Formula; Symmetry; Case; Theory; Volume [Å³/atom]
PbSi3C3Sn; Pm, #6; -; DFT-r2SCAN; 16.0
TiWCoCu; Pmmm, #47; -; DFT-PBEsol; 13.0
ZnAg2SnTe4; I-42m, #121; -; DFT-r2SCAN; 32.2
CsCoSe2; C2/m, #12; -; PBEsol+U; 23.0
TlSiS3; P-31m, #162; biaxial ε∥ = +1%, (0001) plane; r2SCAN+D3(BJ); 23.0
Ga2Se5; I4/m, #87; -; DFT-PBEsol; 23.8
aluminum vanadate; P2/c, #13; -; vdW-DF3-opt2; 9.2
RuPtO4; Cmmm, #65; -; MS1; 10.7